Calculated properties

With r2SCAN, we obtain for Ag2PdAu9 (space group C2/m) a density of states within about 0.4 eV of the Fermi energy of 0.290 states/eV per atom.